rhombohedral ordered InAs$_{0.8}$Sb$_{0.2}$ (space group R3m, #160), at 0.5 GPa
functional: PET-OMAD-S (machine-learned potential)
lowest optical phonon at the zone centre (negative if imaginary): 27.67 cm⁻¹

rhombohedral ordered Mg$_{0.4}$Hg$_{0.6}$Se$_{0.6}$Te$_{0.4}$ (space group R3m, #160), -1.5% biaxial strain in the (0001) plane
functional: GGA-PBEsol
energy relative to the unstrained cell: 3.277 meV/atom
mean in-plane stress, positive in tension: -1.166 GPa

tetragonal GaRhBa (space group P4/nmm, #129)
functional: HSE
volume: 27.7 Å³ per atom

trigonal ordered Cd$_{0.25}$Zn$_{0.75}$S$_{0.75}$Te$_{0.25}$ (space group P3m1, #156)
functional: GGA-PBEsol
formation energy: -0.62 eV per atom